Compound & Symmetry & System & Method & Remark & Result \\
\hline
NaLiLuSbS₄ & #10 & - & DFT-HSE06 & - & mean distance from the Lu site to its 6 nearest neighbours 2.685 Å \\
Sn₃Si₁₃ & #160 & - & vdW-DF & - & theoretical smallest direct gap 0.378 eV \\
RhBiSe & P213 & - & sX-LDA & - & theoretical smallest direct gap 0.829 eV \\
CaCuFeGe₂ & #119 & - & DFT-r2SCAN & not the ground state & density of states within about 0.2 eV of the Fermi level 0.544 states/eV per atom; spin polarisation near the Fermi level -40.25 %; largest spin moment on one atom 2.828 μB \\
MgMn7S4Se4 & P3m1 & - & PET-OMat-S (machine-learned potential) & not the ground state & energy of formation -0.56 eV per atom \\
LaMn2Sn2 & I4/mmm & - & MACE-MPA-0 (machine-learned potential) & not the ground state & shear modulus (Hill average) 31.65 GPa; Young's modulus (Hill average) 82.10 GPa; elastic constant C11 88.26 GPa; elastic constant C12 50.65 GPa; elastic constant C13 54.72 GPa; elastic constant C33 116.0 GPa \\
In₅Te₆ & #12 & -4.5% biaxial strain in the (010) plane, other dimensions held & DFT-r2SCAN & - & density of states within about 0.4 eV of the Fermi level 0.261 states/eV per atom; energy relative to the unstrained cell 40.80 meV/atom; mean in-plane stress, positive in tension -5.342 GPa \\
Co₄ZnSi₃ & #146 & -0.8% biaxial strain in the (0001) plane & DFT-r2SCAN & - & lattice constant a 6.179 Å; lattice constant c 7.888 Å; density 7.360 g/cm³; mean distance to the nearest neighbour 2.272 Å; shortest distance from Zn to its first shell of neighbours 2.389 Å; longest distance from Zn to its first shell of neighbours 2.717 Å \\
CrCo & P4/mmm & - & HSE03 & - & theoretical band gap 0.00 eV \\
Cd₂SiGeO₆ & #148 & R-3 order with 100% unlike pairs & DFT-PBEsol & - & volume 10.9 Å³ per atom \\
VRu & #74 & - & DFT-r2SCAN & - & longitudinal speed of sound in a polycrystal 6.697 km/s; transverse speed of sound in a polycrystal 3.546 km/s; elastic Debye temperature 497.3 K \\
Y₂GaAl & #123 & - & PET-OMat-S (machine-learned potential) & - & volume 23.1 Å³ per atom \\
Ba2CuCd4Al3 & P-4m2 & - & DFT-PBEsol & - & volume 24.4 Å³ per atom \\
PbIr₂S₆ & #162 & - & DFT-PBEsol & - & bulk modulus 78 GPa \\
MnCo₂Sn & #225 & +1.5% biaxial strain in the (111) plane & HSEsol & - & theoretical band gap 0.00 eV \\
NaLi2AgI4 & I-4 & - & DFT-PBEsol & - & energy relative to the I-42m order -0.283 meV/atom \\